- YGaN2 [P3m1, #156]: PET-OMAD-S (machine-learned potential) volume 14.6 Å3/atom
- SrMg2As2 [P-3m1]: PET-OMat-S (machine-learned potential) volume 25.5 Å3/atom
- TiHfCP [P4/mmm, #123]: r²SCAN volume 14.3 Å3/atom
- HfNbC2 [P4/mmm, #123], superlattice period 1 + 1: RPBE volume 12.0 Å3/atom